Computed values

formula, symmetry, case, method, remark, result, measured
HfSnS2Se2, P3m1, -, GW (G₀W₀@LDA), -, calculated energy band gap 1.09 eV, -
Al2Mo, P-3m1, -, RPBE, -, volume per atom 15.5 Å³/atom, -
wurtzite zinc oxide, "P63mc, no. 186", (11-20) in-plane biaxial strain of +3%, PBE, -, perpendicular strain ε⊥ along the (11-20) normal -2.916 %, -
Na3PO4 (trisodium phosphate), "I-42m, no. 121", -, PBE, -, volume per atom 14.1 Å³/atom, -
Re2MoO9, Cmmm, -, MACE-MPA-0 (machine-learned potential), -, "polycrystalline shear modulus in the Voigt-Reuss-Hill approximation 94.05 GPa; Hill Young's modulus EH 236.4 GPa; isotropic Poisson ratio (VRH) 0.257; speed of sound (longitudinal, polycrystalline) 7.196 km s⁻¹; polycrystalline transverse sound velocity 4.115 km s⁻¹; Debye temperature from elastic wave velocities 548.9 K", -
Mo2S3Se, -, "sheet, +1% biaxial strain in its plane", vdW-DF-cx, doubtful, E_vac − E_CBM 4.49 eV, -
WNbSe3Te, "P3m1, no. 156", -, PBE+D3(BJ), -, electronic density of states near the Fermi level (within about 0.2 eV) 0.680 states/eV per atom, -
Nb2TiHf3N6, "P-3m1, no. 164", -, TPSS, -, calculated energy band gap 0.00 eV, -
PbCd3Te4, R3m, -, optB88-vdW, -, hole effective mass mh* harmonically averaged over directions 0.550 m_0, -
hexagonal indium nitride, -, -, PW91, -, compression modulus 122 GPa, "bulk modulus 125.5 GPa (wurtzite, fitted with unusually high pressure derivative 12.7, angle-dispersive X-ray diffraction)"
zinc-blende aluminum antimonide, -, [111] axis strained uniaxially by -2%, PBE, -, a-axis lattice constant 6.209 Å; crystallographic density Dx 4.130 g/cm³; ⟨dNN⟩ 2.671 Å; minimum first-shell distance around Sb 2.671 Å; largest Sb–ligand distance in the first coordination shell 2.694 Å; avg. transverse strain εT 0.428 %, "unstrained AlSb (cubic, F-43m): density 4.26 g/cm³ (298 K); unstrained AlSb (zinc blende, F-43m): a = 6.135 Å"
Zn2SSe, P3m1, -3% biaxial strain in the (0001) plane, MACE-MPA-0 (machine-learned potential), -, volume per atom 21.1 Å³/atom, -